| compound | space group | method | result |
|---|---|---|---|
| LiIr4Bi12 | Im-3 | r2SCAN+rVV10 | crystallographic density Dx 11.88 g/cm³; energy above the convex hull of competing phases 22 meV/atom; cohesive energy 3.76 eV per atom; total density of states (TDOS) at EF 0.25 per eV per atom |
| lead terbium zinc iodide Pb₈Tb₁₈ZnI₁₈ | P3̄m1 | r2SCAN+rVV10 | crystallographic density Dx 7.21 g/cm³ |
| lanthanum scandium oxide La₃ScO₆ | R3̄ | DFT (r2SCAN) | crystallographic density Dx 5.61 g/cm³; energy above the convex hull of competing phases 44 meV/atom; cohesive energy 7.00 eV per atom |
| lithium lanthanum telluride LiLa₄Te₅ | I4 | r2SCAN+rVV10 | crystallographic density Dx 6.07 g/cm³; energy above the convex hull of competing phases 8 meV/atom; cohesive energy 4.85 eV per atom; total density of states (TDOS) at EF 0.46 per eV per atom |
| Sr₂₉Pb₂La₂Cr₃₁O₁₂₈ | I4̄ | DFT (PBEsol) | crystallographic density Dx 4.36 g/cm³; energy above the convex hull of competing phases 28 meV/atom |
| BaLa8 | I4/mmm | r2SCAN+rVV10 | crystallographic density Dx 6.12 g/cm³; energy above the convex hull of competing phases 79 meV/atom; cohesive energy 3.95 eV per atom; total density of states (TDOS) at EF 1.50 per eV per atom |
| nickel indium tin oxide Ni₄In₃SnO₁₂ | R3 | DFT (r2SCAN) | crystallographic density Dx 6.91 g/cm³; energy above the convex hull of competing phases 65 meV/atom; cohesive energy 4.60 eV per atom |
| Ba₂BeAl₂Si₃O₁₂ | R3 | DFT (r2SCAN) | crystallographic density Dx 3.54 g/cm³; energy above the convex hull of competing phases 66 meV/atom; cohesive energy 6.32 eV per atom |
| barium magnesium aluminum antimonide BaMg₂AlSb₃ | C2/m | r2SCAN+rVV10 | crystallographic density Dx 4.22 g/cm³; energy above the convex hull of competing phases 75 meV/atom; cohesive energy 3.25 eV per atom |
| calcium rhodium oxide CaRhO₃ | P2₁/m | DFT (r2SCAN) | crystallographic density Dx 5.69 g/cm³; energy above the convex hull of competing phases -23 meV/atom; cohesive energy 5.13 eV per atom; total density of states (TDOS) at EF 0.20 per eV per atom |
| LaCoAl₂ intermetallic | Cmcm | DFT (PBEsol) | crystallographic density Dx 5.72 g/cm³; energy above the convex hull of competing phases 18 meV/atom; total density of states (TDOS) at EF 0.43 per eV per atom |
| Dy2O2Se | P-3m1 | DFT (r2SCAN) | crystallographic density Dx 8.43 g/cm³; energy above the convex hull of competing phases -98 meV/atom |
| Hf4Nb4TlGe8Sb4Te4 | Cmmm | r2SCAN+rVV10 | crystallographic density Dx 8.65 g/cm³; energy above the convex hull of competing phases 21 meV/atom; cohesive energy 4.95 eV per atom; total density of states (TDOS) at EF 0.24 per eV per atom |
| Pt6SnBi | I4/mmm | DFT (r2SCAN) | crystallographic density Dx 16.63 g/cm³; energy above the convex hull of competing phases 28 meV/atom; cohesive energy 5.19 eV per atom; total density of states (TDOS) at EF 0.79 per eV per atom |
| CaY₄AgSiBi | Fmmm | DFT (PBEsol) | crystallographic density Dx 5.93 g/cm³; energy above the convex hull of competing phases 46 meV/atom; total density of states (TDOS) at EF 0.56 per eV per atom |
| Pd3Zn23 | Pm | DFT (r2SCAN) | crystallographic density Dx 8.32 g/cm³; energy above the convex hull of competing phases 16 meV/atom; cohesive energy 1.95 eV per atom; total density of states (TDOS) at EF 0.22 per eV per atom |
| Sr₄As₂O | I4/mmm | DFT (r2SCAN) | crystallographic density Dx 4.46 g/cm³; energy above the convex hull of competing phases -41 meV/atom; cohesive energy 4.10 eV per atom |
| calcium beryllium vanadium oxide Ca₃BeV₁₂O₃₂ | Cm | hybrid DFT (HSE06) | crystallographic density Dx 3.19 g/cm³; energy above the convex hull of competing phases 36 meV/atom |
| ThCu₄Au intermetallic | F4̄3m | DFT (r2SCAN) | crystallographic density Dx 12.08 g/cm³; energy above the convex hull of competing phases -8 meV/atom; cohesive energy 4.44 eV per atom; total density of states (TDOS) at EF 0.51 per eV per atom |
| EuZn₇Ni₈(CN)₃₂ | C2 | DFT (r2SCAN) | crystallographic density Dx 2.33 g/cm³; energy above the convex hull of competing phases 247 meV/atom; cohesive energy 5.45 eV per atom |
| Sn₃O₂F₂ | Cmc2₁ | DFT (r2SCAN) | crystallographic density Dx 5.52 g/cm³; energy above the convex hull of competing phases 35 meV/atom; cohesive energy 4.26 eV per atom |
| chromium tantalum molybdenum oxide CrTaMo₂O₁₀ | P2₁/m | r2SCAN+U | crystallographic density Dx 5.56 g/cm³ |
| ThTaMoO6 | Pna21 | r2SCAN+U+rVV10 | crystallographic density Dx 8.59 g/cm³; energy above the convex hull of competing phases 27 meV/atom |
| CaAl₂SiN₄ | P3₁21 | DFT (r2SCAN) | crystallographic density Dx 3.32 g/cm³; energy above the convex hull of competing phases 79 meV/atom; cohesive energy 5.61 eV per atom |